Calculated properties

crystal & space group & functional & real part of the relative permittivity at 633 nm & absorptive part ε$_2$ of the complex permittivity for 633 nm light \\
\hline
La3Al5 & Cmcm & DFT (r2SCAN) & 0.78 & 20 \\
BaCu$_3$P$_3$ & Pm-3n & DFT (r2SCAN) & -12 & 9.0 \\
WMo$_2$Cr & F-43m & DFT (r2SCAN) & 5.2 & 30 \\
Ti$_2$Cu$_2$Zn & Cmmm & DFT (r2SCAN) & -6.4 & 20 \\
In$_5$Ga$_5$Sn & P-6m2 & DFT (r2SCAN) & -45 & 25 \\
Y$_2$CoIrAl$_4$ & Amm2 & DFT (r2SCAN) & -0.37 & 17 \\
ScNbPd$_{14}$ & P4/mmm & DFT (r2SCAN) & -7.1 & 29 \\
ZrRhPtGa & I-4m2 & DFT (r2SCAN) & 12 & 27 \\
CrNi$_5$Sb & P4/mmm & DFT (r2SCAN) & -13 & 29 \\
Sr$_4$Ta$_3$O$_{10}$ & I4/mmm & DFT (r2SCAN) & -1.6 & 1.1 \\
Mg$_2$Co$_5$SiB$_2$ & P4/mbm & DFT (r2SCAN) & 2.0 & 17 \\
Sc5Ni2Te & I4/mcm & DFT (r2SCAN) & -0.60 & 15 \\
Pd8Sb2S & C2/m & DFT (r2SCAN) & -1.8 & 15 \\
Ba$_3$PtIn$_3$Sn$_2$ & P-62m & DFT (r2SCAN) & -3.2 & 18 \\
Ca$_2$RhAuN & P4/mmm & DFT (r2SCAN) & -3.7 & 14 \\
CuAu$_3$GaAl & P2$_1$/m & DFT (r2SCAN) & -19 & 21 \\
Ca$_2$Mg$_3$Al & R-3m & DFT (r2SCAN) & -15 & 10 \\
La$_3$Ni$_2$As$_2$N$_3$ & I4/mmm & DFT (r2SCAN) & 8.1 & 9.0 \\
NbRu$_6$In$_5$ & Cmmm & DFT (r2SCAN) & 12 & 19 \\
Sc$_2$MgZnGa$_2$ & P-6m2 & DFT (r2SCAN) & 0.00 & 16 \\
Rh$_5$In$_4$Sn & P4/mmm & DFT (r2SCAN) & 1.9 & 14 \\
InSn$_3$ & P-6m2 & DFT (r2SCAN) & -42 & 17 \\
MgRu$_2$Si$_2$ & I4/mmm & DFT (r2SCAN) & -2.7 & 23 \\
NiRu$_2$Ga$_3$ & Cmmm & DFT (r2SCAN) & 2.2 & 18 \\
Y$_3$In$_5$ & Cmmm & DFT (r2SCAN) & -3.0 & 22 \\
Y$_2$RhCuGa$_4$ & Amm2 & DFT (r2SCAN) & -1.4 & 22 \\
Ag$_2$Zn$_4$Al$_3$ & P3m1 & DFT (r2SCAN) & -41 & 20 \\
SrPdInGa & R3m & DFT (r2SCAN) & -6.2 & 9.5 \\
MgAgAl$_3$ & P-1 & DFT (r2SCAN) & -30 & 29 \\
Th$_6$Sb$_3$AsP$_2$ & C2/m & r2SCAN+rVV10 & 4.8 & 6.3 \\
VPdCu & P4/nmm & DFT (r2SCAN) & -1.2 & 30 \\
LaYCu$_2$As$_4$ & P4mm & DFT (r2SCAN) & 4.8 & 11 \\